Calculated properties

## Na3BS3 [C2/c], (11-1) surface, S-terminated, with Na beneath, from the bulk band edges
r²SCAN results
E_vac − E_CBM: 2.08 eV

## Tl2CdSnTe4 [I-42m], (100) surface, terminated by 2 Te, with Tl2CdSn beneath, from the bulk band edges
HSE06 results
ionization energy: 5.42 eV

## GeO2 [P42/mnm], Au migration by the interstitial mechanism, rutile, charge +3
r²SCAN results
migration barrier height along [0 0 1]: 0.73 eV
Em (3D, upper bound): 1.57 eV

## Mg3N2 [Ia-3], interstitial N
r²SCAN with HSE06 band edges results
emission linewidth at room temperature for hole capture by the 0 charge state: 0.63 eV